r2SCAN+rVV10 run on Si(110):F (1 F per top Si), etch step (*Si)(*SiF)SiF2 + HF(g) → (*Si)SiF3 + *SiHF (HF breaking the Si-Si chain bond; once the site has reacted with 1 F2), 1.25 nm² slab model finished: zero-point correction to the activation barrier (from the adsorbed state) = -0.10 eV, zero-point correction to the transition-state energy (relative to the separated reactants) = -0.04 eV, zero-point correction to the adsorption energy before reaction = 0.06 eV, zero-point correction to the reaction energy (from the separated reactants to the product) = 0.07 eV
r2SCAN+rVV10 run on bare m-HfO₂(1̄11), reaction SiMe2(NMe2)2 → SiMe2(NMe2)* + NMe2* (dissociative adsorption), lateral cell area of 1.31 nm² (remark: the saddle may be that of another motion) finished: zero-point correction to the activation barrier (from the adsorbed state) = -0.02 eV, zero-point correction to the transition-state energy (relative to the separated reactants) = -0.02 eV
r2SCAN+rVV10 run on GaN(101̄0) with NH₂ on every surface Ga and H on every surface N, one per atom, reaction N-GaMe2* + H → N-GaMe(CH2)* + H2 (hydrogen abstraction by a radical; following N-H* + GaMe3 → N-GaMe2* + CH4; the grafted Ga is bonded to one N and one NH2 of the surface), lateral cell area of 0.99 nm² finished: zero-point correction to the activation barrier (from the adsorbed state) = -0.12 eV, zero-point correction to the transition-state energy (relative to the separated reactants) = -0.05 eV, zero-point correction to the adsorption energy before reaction = 0.07 eV, zero-point correction to the reaction energy (from the separated reactants to the separated products) = -0.09 eV
r2SCAN+rVV10 run on W(110), with half a layer of O in threefold hollows (2×1), etch step *W + *OH + HCl(g) → *W-Cl + H2O(g) (HCl turning OH into H2O; once the site has reacted with 1 HCl), A = 1.13 nm² per surface cell finished: zero-point correction to the activation barrier (from the adsorbed state) = 0.00 eV, zero-point correction to the transition-state energy (relative to the separated reactants) = 0.05 eV, zero-point correction to the adsorption energy before reaction = 0.05 eV, zero-point correction to the reaction energy (from the separated reactants to the separated products) = 0.05 eV
r2SCAN+rVV10 run on bare Ir(111), reaction SiMe3* → SiMe2* + Me* (further dissociation; following SiMe3(NMe2) → SiMe3* + NMe2*; the grafted Si is bonded to one Ir of the surface), 1.02 nm² cell finished: zero-point correction to the activation barrier (from the start of the path) = -0.02 eV, zero-point correction to the reaction energy = -0.05 eV
r2SCAN+rVV10 run on hydroxylated wurtzite ZnO(0001), with 5.6 bridging OH per nm², reaction O-H* + Sn(tBu)(NMe2)3 → O-Sn(tBu)(NMe2)2* + HNMe2 (first ligand exchange), 1.08 nm² cell (remark: the polar slab has an unscreened field) finished: zero-point correction to the activation barrier (from the adsorbed state) = -0.10 eV, zero-point correction to the transition-state energy (relative to the separated reactants) = -0.05 eV, zero-point correction to the adsorption energy before reaction = 0.06 eV, zero-point correction to the reaction energy (from the separated reactants to the separated products) = 0.10 eV
r2SCAN+rVV10 run on amorphous SiO₂ surface with a coverage of 4.1 OH/nm², etch step (*O)3SiF + CH2F2(g) → (*O)2SiF2 + *OCH2F (CH2F2 breaking the Si-O back bond), Si center, neighbors before reaction F (1.58 Å), O (1.60 Å), O (1.61 Å) and O (1.63 Å), scission of the 1.63 Å bond, 1.45 nm² cell (remark: one patch of a glass that a learned potential made; one site of one small amorphous model; the reference surface relaxed to a lower form; the surface is metastable, as it has a lower form) finished: zero-point correction to the activation barrier (from the adsorbed state) = -0.07 eV, zero-point correction to the transition-state energy (relative to the separated reactants) = -0.05 eV, zero-point correction to the adsorption energy before reaction = 0.03 eV, zero-point correction to the reaction energy (from the separated reactants to the product) = 0.02 eV
r2SCAN+rVV10 run on (0001)-oriented α-Al₂O₃ with a hydroxylated surface, 15.3 bridge-bonded OH per nm², reaction O-H* + HfBr4 → O-HfBr3* + HBr (first ligand exchange), lateral cell area of 1.37 nm² finished: zero-point correction to the activation barrier (from the adsorbed state) = -0.19 eV, zero-point correction to the transition-state energy (relative to the separated reactants) = -0.17 eV, zero-point correction to the adsorption energy before reaction = 0.02 eV, zero-point correction to the reaction energy (from the separated reactants to the separated products) = -0.16 eV
r2SCAN+rVV10 run on otherwise H-passivated Si(001)-2×1 surface, reaction SiH2Cl2(g) → SiH2Cl* + Cl* (dissociative adsorption) at neighbouring atoms of two dimers in one row (bare Ge and bare Ge), lateral cell area of 2.36 nm² finished: zero-point correction to the activation barrier (from the adsorbed state) = -0.02 eV, zero-point correction to the transition-state energy (relative to the separated reactants) = -0.02 eV, zero-point correction to the adsorption energy before reaction = 0.01 eV, zero-point correction to the reaction energy (from the separated reactants to the product) = 0.01 eV
r2SCAN+rVV10 run on bare β-Si3N4(0001), reaction Hf(NEtMe)4 → Hf(NEtMe)3* + NEtMe* (dissociative adsorption), 1.50 nm² cell finished: zero-point correction to the activation barrier (from the adsorbed state) = -0.03 eV, zero-point correction to the transition-state energy (relative to the separated reactants) = 0.04 eV, zero-point correction to the adsorption energy before reaction = 0.06 eV
r2SCAN+rVV10 run on clean AlAs(110), reaction Bi (adatom) + As (top layer) → Bi (top layer) + As (adatom) (an adatom's exchange into the top layer), 1.36 nm² cell finished: zero-point correction to the activation barrier = -0.01 eV, zero-point correction to the reaction energy = -0.01 eV
r2SCAN+rVV10 run on 6-fold site of α-AlF₃(011̄2), ligand transfer F* + Hhfac → hfac* + HF, which hands hfac to a top Al atom (originally bonded to 6 F), A = 1.92 nm² per surface cell finished: zero-point correction to the activation barrier (from the adsorbed state) = -0.08 eV, zero-point correction to the transition-state energy (relative to the separated reactants) = -0.06 eV, zero-point correction to the adsorption energy before reaction = 0.01 eV, zero-point correction to the reaction energy (from the separated reactants to the separated products) = -0.11 eV
r2SCAN+rVV10 run on clean Ge(001)-2×1, strained by −3.0% in its plane, reaction SiH2Cl2(g) → SiHCl2* + H* (dissociative adsorption) at the two atoms of one dimer (bare Ge and bare Ge), 2.41 nm² cell finished: zero-point correction to the activation barrier (from the adsorbed state) = -0.04 eV, zero-point correction to the transition-state energy (relative to the separated reactants) = -0.03 eV, zero-point correction to the adsorption energy before reaction = 0.01 eV, zero-point correction to the reaction energy (from the separated reactants to the product) = 0.00 eV
r2SCAN+rVV10 run on bare IrO2(110), etch step CH3F(g) → CH3 (on 1 O) + F (on 1 Ir) (CH3F breaking its C-F bond), 1.20 nm² cell (remark: a structure isn't fully relaxed) finished: zero-point correction to the activation barrier (from the adsorbed state) = -0.10 eV, zero-point correction to the transition-state energy (relative to the separated reactants) = -0.03 eV
r2SCAN+rVV10 run on HfF₄(100), ligand transfer F* + Hhfac → hfac* + HF, which hands hfac to a top Hf atom (originally bonded to 6 F), A = 1.52 nm² per surface cell finished: zero-point correction to the activation barrier (from the adsorbed state) = -0.09 eV, zero-point correction to the transition-state energy (relative to the separated reactants) = -0.07 eV, zero-point correction to the adsorption energy before reaction = 0.02 eV, zero-point correction to the reaction energy (from the separated reactants to the separated products) = -0.09 eV
r2SCAN+rVV10 run on clean Ge(001)-(2×1) surface, reaction N (adatom) + Ge (top layer) → N (top layer) + Ge (adatom) (an adatom's exchange into the top layer), lateral cell area of 2.56 nm² finished: zero-point correction to the activation barrier (from an intermediate) = -0.03 eV, zero-point correction to the reaction energy = 0.00 eV
r2SCAN+rVV10 run on bare (101) surface of anatase TiO₂, reaction HfCl4 → HfCl3* + Cl* (dissociative adsorption), lateral cell area of 1.16 nm² finished: zero-point correction to the activation barrier (from the adsorbed state) = -0.02 eV, zero-point correction to the transition-state energy (relative to the separated reactants) = 0.01 eV, zero-point correction to the adsorption energy before reaction = 0.03 eV, zero-point correction to the reaction energy (from the separated reactants to the product) = 0.02 eV
r2SCAN+rVV10 run on InP(110) clean surface, reaction SiMe3(NMe2) → SiMe3* + NMe2* (dissociative adsorption), lateral cell area of 1.47 nm² finished: zero-point correction to the activation barrier (from the adsorbed state) = -0.03 eV, zero-point correction to the transition-state energy (relative to the separated reactants) = -0.02 eV, zero-point correction to the adsorption energy before reaction = 0.00 eV, zero-point correction to the reaction energy (from the separated reactants to the product) = -0.01 eV
r2SCAN+rVV10 run on MgCl₂(101̄4), ligand transfer Cl* + HCOOH → HCOO* + HCl, which hands HCOO to a top Mg atom (originally bonded to 5 Cl), A = 1.56 nm² per surface cell finished: zero-point correction to the activation barrier (from the adsorbed state) = -0.12 eV, zero-point correction to the transition-state energy (relative to the separated reactants) = -0.06 eV, zero-point correction to the adsorption energy before reaction = 0.06 eV, zero-point correction to the reaction energy (from the separated reactants to the separated products) = -0.10 eV
r2SCAN+rVV10 run on Nb(110) with 0.8×10¹⁴ cm⁻² F adsorbed on the terrace, etch step *NbOF2 + *F → NbOF3(g) (the Nb is an adatom, and takes F from the terrace), A = 1.23 nm² per surface cell (remark: its electronic state is in doubt; the saddle may be that of another motion) finished: zero-point correction to the activation barrier = -0.01 eV
r2SCAN+rVV10 run on clean Si(001)-2x1, one subsurface Sb just under the site, reaction BH3(g) → BH2* + H* (dissociative adsorption) at the two atoms of one dimer (bare Si and bare Si), lateral cell area of 2.36 nm² finished: zero-point correction to the activation barrier (from the adsorbed state) = -0.05 eV, zero-point correction to the transition-state energy (relative to the separated reactants) = 0.06 eV, zero-point correction to the adsorption energy before reaction = 0.11 eV, zero-point correction to the reaction energy (from the separated reactants to the product) = 0.07 eV
r2SCAN+rVV10 run on bare Mo(110), etch step CF4(g) → CF3 (on 3 Mo) + F (on 3 Mo) (CF4 breaking its C-F bond), 1.12 nm² cell finished: zero-point correction to the activation barrier (from the adsorbed state) = -0.08 eV, zero-point correction to the transition-state energy (relative to the separated reactants) = -0.07 eV, zero-point correction to the adsorption energy before reaction = 0.01 eV, zero-point correction to the reaction energy (from the separated reactants to the product) = -0.09 eV
r2SCAN+rVV10 run on clean Si(001)-(2×1) surface, reaction AsH3(g) → AsH2* + H* (dissociative adsorption; AsH2 goes to the Si atom and H to the Sn atom) at the two atoms of one dimer (bare Si and bare Sn), lateral cell area of 2.36 nm² finished: zero-point correction to the activation barrier (from the adsorbed state) = -0.09 eV, zero-point correction to the transition-state energy (relative to the separated reactants) = -0.02 eV, zero-point correction to the adsorption energy before reaction = 0.06 eV, zero-point correction to the reaction energy (from the separated reactants to the product) = 0.03 eV
r2SCAN+rVV10 run on Ge(001)-(2×1), bare except at the reaction site, reaction GeH3* → GeH2* + H* (decomposition of an adsorbed fragment; the group's H moves to a surface Ge atom that is three or more bonds from its site, and its Ge atom bonds to a surface Ge atom that is two bonds from its site) at the two atoms of one dimer (Ge-GeH3 and Sn-H), lateral cell area of 2.56 nm² (remark: the saddle covers only part of the step) finished: zero-point correction to the activation barrier = -0.09 eV